Calculated properties

compound & space group & system & functional & remark & result \\
\hline
C-for-Si substitution at the Si-terminated CoSi$_{2}$(111)/Ta-terminated TaN(0001) (WC-type) CSL interface & - & area per solute 0.86 nm², supercell with 7:12 surface cells, rotation angle 10.9°, in-plane strains in TaN of -2.2% and -2.2% & RPBE & the same calculation in r2SCAN missed its lab check; an idealized interface, with no sites tried inside the TaN; the conductor would break within itself first & ΔW$_{sep}$ per solute atom (Rice-Wang), solute on the CoSi$_{2}$ fracture surface, negative for embrittlement 1.42 eV \\
a free-standing (-111) film of 5 cation layers cut from monoclinic (P21/c) HfO2 & - & with 1 × (3 O replaced by 2 N) on each face per 44 Å² cell & LDA on r²SCAN+rVV10 geometries & not checked against measurements & E$_{surf}$ (mean of both faces, relative to the crystal and free NH3 and H2O at 0 K) 3.40 J m-2; energy above the monoclinic bulk (space group P21/c), with NH$_{3}$ and H$_{2}$O referenced to the free molecules at 0 K 924.4 meV per cation; reaction energy per 3 O replaced by 2 N in the bare film, consuming NH$_{3}$ and releasing H$_{2}$O (negative if favorable) 5.447 eV; absolute value of the vacuum-level discontinuity across the film 0.00 eV \\
amorphous Ga-Zn-O with Ga:Zn = 5:1 & - & Ga atom (neighbours O at 1.84, 1.93, 2.10, 2.15 and 2.26 Å; H at 1.68 Å; nearest metal Ga at 2.93 Å; 1.68 Å from the defect) at interstitial H (charge -1; as H on metal; nearest metals Ga at 1.7 Å, Ga at 2.0 Å, Ga at 2.2 Å, Ga at 2.7 Å and Ga at 2.9 Å) & r²SCAN & such values missed their lab check; a learned potential made the glass; usually not the lowest form at this charge & ⁷¹Ga quadrupole coupling C_Q (eQV_zz/h) -29.7 MHz; EFG asymmetry parameter η 0.68 \\
isolated Mo atom on a suspended pristine 1H-MoS$_{2}$ monolayer & - & adsorption configuration, supercell of 81 atoms excluding the adatom & HSE06+rVV10 on r²SCAN+rVV10 geometries & - & energy of the highest occupied state referenced to the atom-side vacuum level -4.98 eV; bottom empty electronic level, measured from the vacuum level on the side where the atom sits -3.90 eV \\
amorphous Ga-Zn-O with Ga:Zn = 2:1 & - & O atom (bonded to 2 Ga and 1 Zn; 2.83 Å from the defect) at an O vacancy holding one H (charge -1; as H on metal; the missing O was bonded to 2 Ga and 1 Zn; nearest metals Ga at 1.4 Å, Zn at 1.5 Å, Ga at 2.1 Å, Zn at 3.1 Å and Ga at 3.3 Å) & r²SCAN & not checked against measurements; a learned potential made the glass; metals trap two of the electrons, and in HSE06 such forms are almost never as stable as charge +1; without the cell's charged background, about 0.2 eV higher per unit of positive charge; with the core hole its sign may differ & O 1s binding energy shift in the initial-state approximation, relative to the O mean in the pristine film -0.28 eV; initial-state contribution to the O 1s binding energy shift, referenced to the same atom with no defect present -0.05 eV \\
reaction Ru(EtCp)(dmpd)(g) + 4 CH3CH2OH(g) → Ru(s) + 4 CH3CHO(g) + 7 C2H4(g) & - & dmpd: 2,4-dimethylpentadienyl & RPBE//rev-vdW-DF2 & this method missed its lab check, putting depositions too far uphill & electronic contribution to the reaction energy 3.93 eV; thermodynamic driving force as ΔG of reaction at 200 °C, each gas at 1 bar -1.78 eV; thermodynamic driving force as ΔG of reaction at 300 °C, each gas at 1 bar -2.81 eV; thermodynamic driving force as ΔG of reaction at 400 °C, each gas at 1 bar -3.83 eV \\
Pt(001)/P4mm-PbTiO$_{3}$(001)/Pt(001) junction in short circuit & - & 17 cation planes thick, ending in TiO2, fcc Pt strained to fit the film, abrupt single-domain model, with Nb in place of all the outermost cations at its top interface, polarized toward the top interface & r²SCAN+rVV10 & the same calculation in HSE06 missed its lab check & Φ$_{n}$ (P pointing away from the interface) 0.91 eV; n-type SBH (polarization into the interface) 0.77 eV; φ$_{Bp}$ at the interface where P points from the electrode into the film 1.13 eV; hole Schottky barrier height with polarization pointing toward the interface 1.27 eV \\
the gas-phase ion-pair formation e⁻ + CrBr3 → CrBr2⁺ + Br⁻ + e⁻ & - & - & CCSD(T)//ωB97X-D3(BJ) & not checked against measurements; some of this molecule's thresholds have a large triples correction & thermochemical threshold at 0 K 8.38 eV \\
the gas-phase reaction [Ge(OtBu)2]2 → 2 Ge(OtBu)2 & - & - & ωB97M-V//PBE0-D3(BJ) & not checked against measurements & heat of dissociation at 298 K 108.4 kJ mol⁻¹; G(products) − G(reactants) at 298 K and 1 bar 42 kJ mol⁻¹; G(products) − G(reactants) at 500 K and 1 bar -4 kJ mol⁻¹; G(products) − G(reactants) at 700 K and 1 bar -49 kJ mol⁻¹ \\
LuNiGa$_{4}$ & Cmcm & after r2SCAN structural relaxation, unit cell with a < c < b & r²SCAN + Boltzmann transport with a constant mean free path & not checked against measurements & orbital magnetoresistance with the field perpendicular to the current (three-axis average, field × mean free path = 100 T nm) 2.6 %; orbital magnetoresistance with the field perpendicular to the current (three-axis average, field × mean free path = 1000 T nm) 55 %; orbital contribution to the longitudinal magnetoresistance at Bλ = 100 T nm, averaged over x, y and z 1.6 %; orbital contribution to the longitudinal magnetoresistance at Bλ = 1000 T nm, averaged over x, y and z 25 % \\
5-layer stack of MoS2 in AbA CaC BcB CaC AbA stacking & - & stacking order: bottom → top, anions: uppercase & r²SCAN+rVV10 & not checked against measurements & mean electrostatic potential at the atomic positions in layer 5 referenced to that in layer 4 (bottom layer counted first) -62.5 mV; electron transfer into layer 5 from the underlying layer 4 1.78 ×10¹² cm⁻² \\
a-SiO$_{2}$ with an OH site density of 4.1 sites/nm² & - & tricarbonyl(trimethylenemethane)ruthenium adsorbed on a full inhibitor layer of trimethoxy(propyl)silane (bound by Si(nPr)(OMe)3 + H* → SiC5H13O2* + CH4O; 2.8 per nm²), less one molecule per cell,, supercell area of 1.45 nm² & r²SCAN+rVV10 & one patch of a glass that a learned potential made; the slab has a lower form & nearest-neighbour distance from the molecule's H to surface O 2.30 Å; precursor Ru height above the top non-hydrogen atom of the undisturbed layer -0.2 Å; net Bader charge on the adsorbed molecule -0.01 e \\
periclase (magnesium oxide) & - & Pd$_{\mathrm{i}}$, μ$_{i}$ = μ$_{i}$(pure element) for every species & rev-vdW-DF2 with HSE06 band edges & a lower state may be missing; not checked against measurements & E$_{form}$ (E$_{F}$ at midgap) 9.72 eV; stable charge state q at midgap E$_{F}$ 0.00 e \\
OH/NH-covered β-Si$_{3}$N$_{4}$(0001), with 6.0 OH nm⁻² and 6.0 NH nm⁻² & - & inhibitor layer of bis(dimethylamino)dimethylsilane (bound by SiMe2(NMe2)2 + H* → SiC4H12N* + C2H7N), supercell area of 1.50 nm² & ωB97M-V//r²SCAN+rVV10 & r2SCAN+rVV10 missed its lab check on layers' densities and losses; the slab has a lower form & maximum coverage before sites run out or added molecules gain over 0.6 eV less than the first 2.0 molecules per nm² \\
an isolated pair of neutral Tc atoms & - & lowest electronic state found, spin-unrestricted & scalar-relativistic PBE0 & unlike r2SCAN's & number of excess majority-spin electrons at a distance of 0.45 Å 2; number of excess majority-spin electrons at a distance of 1.1 Å 2 \\
4H-SiC & P63mc & B on Si's site next to a vacancy of Si, on the hexagonal site of Si and the hexagonal site of Si, net spin 3 μB at charge -2 and 2 μB at charge -3, in a metastable form at charge -3 & DD-r²SCAN & the spin is unsure; the pair isn't bound at some charges; such values missed their lab check & structural relaxation energy of the q = -2 state from the atomic positions of the q = -3 state 0.36 eV; S (q = -2, from the q = -3 geometry) 5.2; effective phonon energy at charge -2, -2/-3 configuration coordinate 60 meV; structural relaxation energy of the q = -3 state from the atomic positions of the q = -2 state 0.37 eV; S (q = -3, from the q = -2 geometry) 5.0; effective phonon energy at charge -3, -2/-3 configuration coordinate 65 meV \\
the gas-phase dissociation InF2Cl → InF2 + Cl & - & - & CCSD(T)//ωB97X-D3(BJ) & not checked against measurements & bond dissociation energy at 0 K 3.62 eV \\
amorphous silicon nitride with excess silicon and 13 at.% incorporated H (SiN:H, simulated as Si$_{52}$N$_{56}$H$_{16}$) & - & reaction Si-Si + H2O → Si-OH + H-Si of one molecule with one Si-Si bond, mean of representative bonds, n = 3 & rev-vdW-DF2 on r²SCAN+rVV10 geometries & barely checked against measurements; the glass is a bond-switching model; probably about 0.2 eV too low, to judge by coupled cluster on molecules; many such bonds gave no path; at some sites the attacked bond doesn't fully break & energy of the activated complex relative to the free gas and the bare glass 1.62 eV; activation energy relative to the molecule's lowest-energy state next to the bond 1.52 eV \\
aqueous conversion of [As(HPO4)(OH)4]⁻ (trigonal bipyramidal, singlet, ligand bound by 1 phosphoryl O, protonated at phosphoryl O) to [AsO(H2PO4)(OH)3]⁻ (trigonal bipyramidal, singlet, ligand bound by 1 phosphoryl O, protonated at phosphoryl O ×2) & - & balanced by liquid water; ligand, in any protonation state: phosphate & r²SCAN-D4/SMD//B3LYP-D4 with no outer waters & not checked against measurements & standard Gibbs energy change (ΔG°, 25 °C) 8.5 kJ mol⁻¹ \\
InGaZnO4 & P2/m & Re on Ga's site, with its cations ordered, net spin 2 μB at charge +2 and 3 μB at charge +1 & r²SCAN + one-dimensional multiphonon theory with HSE06 coupling & one charge would lose its carrier to a band; from an extrapolated curve; such values missed their lab check badly, and real capture can be far faster & hole capture cross-section σ$_{p}$ at room temperature via direct multiphonon emission, defect charge q = +1 before capture 9.8e-21 cm² \\
aqueous equilibrium [Sc(H2O)7]³⁺ + NH3 ⇌ [Sc(NH3)(H2O)7]³⁺ & - & - & r²SCAN-D4/SMD//B3LYP-D4 with 12 explicit outer waters & the same calculation in ωB97M-V/SMD missed its lab check; the method's mean absolute error on like measurements is 1.9 log units & common logarithm of the equilibrium binding constant at 25 °C 1.4 \\
perovskite polymorph of SrZrO$_{3}$ & - & epitaxial (001) film, in-plane biaxial strain of 0%, orthorhombic Pnma & LDA & not checked against measurements & ΔE$_{strain}$ relative to the unstrained structure 0.2 meV per formula unit; ½(σ$_{11}$ + σ$_{22}$) in the film plane (positive when tensile) 0.2 GPa \\
electron-impact cracking of SiClBrI$_{2}$ gas to SiClI$_{2}$⁺ + Br + 2e⁻ & - & - & ωB97M-V//ωB97X-D3(BJ) & not checked against measurements & thermochemical threshold at 0 K 11.03 eV \\
a-WO$_{3}$ with 4.1 OH/nm² (W native oxide model) & - & reaction O-[C3H9Si]* + Hf(NMe2)4 → O-Hf(NMe2)3* + [C3H9Si]NMe2 (Hf(NMe2)4 = tetrakis(dimethylamido)hafnium) at a full inhibitor layer of (dimethylamino)trimethylsilane (bound by SiMe3(NMe2) + H* → SiC3H9* + C2H7N; 2.7 per nm²), less one molecule per cell,, supercell area of 1.46 nm² & optB88-vdW//r²SCAN+rVV10 & not checked against measurements; from a constrained structure, not a true saddle; one patch of a glass that a learned potential made; the constraint may raise the top & E$_{TS}$ − E(separated reactants) 1.32 eV; activation barrier from the adsorbed state 2.35 eV \\